Calculated properties

Task: estimate the HSE12s result for the NiIr$_4$Ru$_4$(1 1 0) surface [I4/mmm] (11.3-Å-thick slab).
Answer: average DOS within approximately ±0.2 eV of the Fermi level 0.820 states/eV per atom

Q: What does HISS give for a sheet of Zr2TaSnSe8 [Pm] (1 layer)?
A: The average DOS within approximately ±0.2 eV of the Fermi level is 0.211 states/eV per atom.

Q: What does LDA give for an isolated sheet of ordered Hf$_{0.75}$Ti$_{0.25}$Se$_2$ [R$\bar{3}$m] (2 ML)?
A: The average DOS within approximately ±0.2 eV of the Fermi level is 0.122 states/eV per atom.

Task: estimate the HSEsol result for the MnTi$_2$Zr(1 1 0) surface [P4/mmm] (6.4-Å-thick slab).
Answer: average DOS within approximately ±0.2 eV of the Fermi level 0.827 states/eV per atom